DFT results

ordered Ga$_{0.2}$Al$_{0.8}$P$_{0.4}$As$_{0.6}$ (I$\bar{4}$m2, No. 119); DFT (r2SCAN); formation energy per atom: -0.6 eV per atom
Bi$_{2}$FeLa$_{6}$ (P$\bar{6}$2m, No. 189); DFT (r2SCAN) (remark: doubtful); volume: 33 Å^3/atom
NiAlO$_{3}$ (R3c, No. 161); HSE12s; net magnetic moment μ: 0.2 μ_B/atom
Cu9Cd2Ge (P4/mmm); r2SCAN+SOC; DOS near E$_{F}$ (about ±0.4 eV): 0.257 states/eV per atom
EuPd5 (F-43m); DFT (r2SCAN); DOS near E$_{F}$ (about ±0.2 eV): 1.217 states/eV per atom; spin polarisation in the vicinity of the Fermi level: 43.41 %; polycrystalline shear modulus in the Voigt-Reuss-Hill approximation: 42.21 GPa; Young's modulus E in the Hill approximation: 114.2 GPa; elastic constant C$_{11}$: 175.5 GPa; elastic constant C$_{12}$: 107.1 GPa
Ru$_{3}$Ni$_{2}$Sc$_{6}$ (Immm, No. 71); DFT (PBEsol); DOS near E$_{F}$ (about ±0.4 eV): 0.538 states/eV per atom; polycrystalline shear modulus in the Voigt-Reuss-Hill approximation: 47.02 GPa; Young's modulus E in the Hill approximation: 125.1 GPa; VRH Poisson's ratio: 0.330; longitudinal acoustic velocity (polycrystalline average): 5.474 km s⁻¹; aggregate shear-wave velocity V$_{S}$: 2.758 km s⁻¹
Ir$_{7}$Ta (Fm$\bar{3}$m, No. 225); HSE03; computed E$_{gap}$: 0.0 eV
ordered Ba$_{0.25}$Sr$_{0.75}$TiO$_{3}$ (Amm2, No. 38); MACE-MPA-0 (machine-learned potential); formation energy per atom: -3.3 eV per atom
AgNiPt$_{4}$ (P4/mmm, No. 123), spin-unpolarized; AM05 (remark: doubtful: it includes the strain energy of another functional's geometry); E − E(FM start): 9.94 meV per Ni atom
InCu$_{4}$Ca (F$\bar{4}$3m, No. 216), at 4 GPa; MS1; DOS near E$_{F}$ (about ±0.2 eV): 0.449 states/eV per atom
CaC$_{2}$ (I4/mmm, No. 139), (001)-plane biaxial strain: +3%; DFT (PBEsol); hole effective mass m$_{h}$* harmonically averaged over directions: 2.138 m_0; strain energy: 10.01 meV atom⁻¹; average in-plane normal stress (+ tensile, − compressive): 3.313 GPa
LiNbO3-type TaLiO$_{3}$, +2% strain along [1$\bar{1}$00], no Poisson relaxation; PET-OMAD-S (machine-learned potential); strain energy: 2.847 meV atom⁻¹; uniaxial stress (tension positive): 4.223 GPa